Simulation summary

With HSE, we obtain for IrCuS2 (R-3m, #166) a theoretical smallest direct gap of 2.396 eV.